{"compound": "rutile TiO₂", "system": "(001) surface, t_film = 7.4 Å", "method": "DFT (PBEsol)", "⟨dNN⟩ [angstrom]": 1.861, "height difference between the highest and lowest nuclei in the film [angstrom]": 5.892, "minimum interatomic distance [angstrom]": 1.796}
{"compound": "trigonal Al₃NPAs", "space_group": "P3m1", "system": "(112̄0) surface, t_film = 5.5 Å", "method": "DFT (r2SCAN)", "⟨dNN⟩ [angstrom]": 2.101, "height difference between the highest and lowest nuclei in the film [angstrom]": 4.542, "minimum interatomic distance [angstrom]": 1.808}
{"compound": "monoclinic Ni₂Co₃Si₁₀", "space_group": "C2/m", "system": "(001) surface, t_film = 8.0 Å", "method": "DFT (LDA)", "⟨dNN⟩ [angstrom]": 2.274, "height difference between the highest and lowest nuclei in the film [angstrom]": 7.078, "minimum interatomic distance [angstrom]": 2.255}
{"compound": "monoclinic W₂S₃Se", "space_group": "P2/m", "system": "free-standing 2D crystal, 2-layer-thick film", "method": "PBE+D3(BJ)", "⟨dNN⟩ [angstrom]": 2.428, "thickness d from the bottommost to the topmost atom [angstrom]": 9.467, "mean spacing of neighbouring layers [angstrom]": 6.259}
{"compound": "Ta2VS6", "system": "sheet", "method": "DFT (PBEsol)", "⟨dNN⟩ [angstrom]": 2.387, "thickness d from the bottommost to the topmost atom [angstrom]": 3.061, "lattice parameter a [angstrom]": 5.624, "average distance d_avg from Ta to the 6 nearest atoms [angstrom]": 2.446, "average distance d_avg from V to the 6 nearest atoms [angstrom]": 2.370}
{"compound": "monoclinic In₂Ni₃Sb₂", "space_group": "C2/m", "system": "(001) surface, t_film = 5.1 Å", "method": "DFT (PBE)", "⟨dNN⟩ [angstrom]": 2.540, "height difference between the highest and lowest nuclei in the film [angstrom]": 3.022, "minimum interatomic distance [angstrom]": 2.439}
{"compound": "Ga3Al2As5", "space_group": "Imm2", "system": "(100) surface, 8.1 Å film", "method": "DFT (PBE)", "⟨dNN⟩ [angstrom]": 2.470, "height difference between the highest and lowest nuclei in the film [angstrom]": 6.633, "minimum interatomic distance [angstrom]": 2.449}
{"compound": "SnGeSb4Te8", "space_group": "Cm", "system": "sheet, 1 layer", "method": "PBE+D3(BJ)", "⟨dNN⟩ [angstrom]": 2.970, "thickness d from the bottommost to the topmost atom [angstrom]": 11.23, "lattice parameter a [angstrom]": 4.244, "b lattice parameter [angstrom]": 7.356}
{"compound": "YLuAsBi", "space_group": "R3m", "system": "(11-20) surface, 8.4 Å film", "method": "DFT (PBE)", "⟨dNN⟩ [angstrom]": 2.857, "height difference between the highest and lowest nuclei in the film [angstrom]": 7.056, "minimum interatomic distance [angstrom]": 2.765}
{"compound": "trigonal TiTa₂C₃", "space_group": "P3̄m1", "system": "(101̄0) surface, t_film = 8.1 Å", "method": "DFT (PBEsol)", "⟨dNN⟩ [angstrom]": 2.051, "height difference between the highest and lowest nuclei in the film [angstrom]": 6.819, "minimum interatomic distance [angstrom]": 2.000}
{"compound": "monoclinic FeMnB₈", "space_group": "P2/m", "system": "(110) surface, t_film = 5.0 Å", "method": "DFT (PBE)", "⟨dNN⟩ [angstrom]": 1.720, "height difference between the highest and lowest nuclei in the film [angstrom]": 3.571, "minimum interatomic distance [angstrom]": 1.626}
{"compound": "cubic AgAl₃", "space_group": "Pm3̄m", "system": "(111) surface, t_film = 4.7 Å", "method": "DFT (PBEsol)", "⟨dNN⟩ [angstrom]": 2.846, "height difference between the highest and lowest nuclei in the film [angstrom]": 2.402, "minimum interatomic distance [angstrom]": 2.843}
{"compound": "trigonal Sn₂ZnNi", "space_group": "P3̄m1", "system": "(101̄0) surface, t_film = 3.7 Å", "method": "DFT (PBE)", "⟨dNN⟩ [angstrom]": 2.561, "height difference between the highest and lowest nuclei in the film [angstrom]": 1.951, "minimum interatomic distance [angstrom]": 2.536}
{"compound": "GaLi₂PTe", "system": "thin film exposing the (110) face, about 10 Å thick, orientation given in the ordered crystal's axes, with copper in place of the outermost lithium", "method": "DFT (PBEsol)", "⟨dNN⟩ [angstrom]": 2.441, "thickness d from the bottommost to the topmost atom [angstrom]": 7.830, "first-neighbor distance from a substitutional site to the film's host atoms [angstrom]": 2.284}
{"compound": "monoclinic BiIn₂Ag₃O₆", "space_group": "C2/m", "system": "(010) surface, t_film = 10.2 Å", "method": "DFT (PBEsol)", "⟨dNN⟩ [angstrom]": 2.078, "height difference between the highest and lowest nuclei in the film [angstrom]": 8.617, "minimum interatomic distance [angstrom]": 2.015}
{"compound": "TiZrNTe2", "space_group": "R3m", "system": "sheet, 3 layers", "method": "PBE+D3(BJ)", "⟨dNN⟩ [angstrom]": 2.476, "thickness d from the bottommost to the topmost atom [angstrom]": 26.10, "mean spacing of neighbouring layers [angstrom]": 9.853}
{"compound": "cubic CoHfSi", "space_group": "F4̄3m", "system": "(110) surface, t_film = 8.1 Å", "method": "DFT (PBEsol)", "⟨dNN⟩ [angstrom]": 2.351, "height difference between the highest and lowest nuclei in the film [angstrom]": 6.112, "minimum interatomic distance [angstrom]": 2.315}
{"compound": "Al2PSb", "space_group": "R3m", "system": "(11-20) surface, 4.1 Å film", "method": "DFT (r2SCAN)", "⟨dNN⟩ [angstrom]": 2.375, "height difference between the highest and lowest nuclei in the film [angstrom]": 2.968, "minimum interatomic distance [angstrom]": 2.286}
{"compound": "krutaite (CuSe₂)", "system": "(001) surface, t_film = 6.1 Å", "method": "DFT (PBEsol)", "⟨dNN⟩ [angstrom]": 2.412, "height difference between the highest and lowest nuclei in the film [angstrom]": 4.430, "minimum interatomic distance [angstrom]": 2.397}
{"compound": "orthorhombic MoW₂Si₆", "space_group": "Immm", "system": "(001) surface, t_film = 9.7 Å", "method": "DFT (PBE)", "⟨dNN⟩ [angstrom]": 2.572, "height difference between the highest and lowest nuclei in the film [angstrom]": 7.980, "minimum interatomic distance [angstrom]": 2.533}
{"compound": "layered hexagonal AlN", "space_group": "P6₃/mmc", "system": "(112̄0) surface, t_film = 5.0 Å", "method": "DFT (PBE)", "⟨dNN⟩ [angstrom]": 1.884, "height difference between the highest and lowest nuclei in the film [angstrom]": 3.382, "minimum interatomic distance [angstrom]": 1.876}
{"compound": "rhombohedral graphite (C)", "space_group": "R-3m", "system": "sheet, 3 layers", "method": "rev-vdW-DF2", "⟨dNN⟩ [angstrom]": 1.423, "thickness d from the bottommost to the topmost atom [angstrom]": 6.658, "mean spacing of neighbouring layers [angstrom]": 3.329}
{"compound": "trigonal GeSi₄C", "space_group": "P3m1", "system": "(112̄0) surface, t_film = 7.3 Å", "method": "DFT (PBEsol)", "⟨dNN⟩ [angstrom]": 2.117, "height difference between the highest and lowest nuclei in the film [angstrom]": 6.569, "minimum interatomic distance [angstrom]": 1.805}
{"compound": "monoclinic SnBaS₂", "space_group": "P2₁/c", "system": "(010) surface, t_film = 6.0 Å", "method": "DFT (r2SCAN)", "⟨dNN⟩ [angstrom]": 2.679, "height difference between the highest and lowest nuclei in the film [angstrom]": 3.078, "minimum interatomic distance [angstrom]": 2.527}